DFT results

[HSE06] HfSi2 (C2/c, no. 15), Sc-for-Hf substitution (Sc_Hf), substituted fraction x = 1/10: density of states within about 0.4 eV of the Fermi level = 0.179 states/eV per atom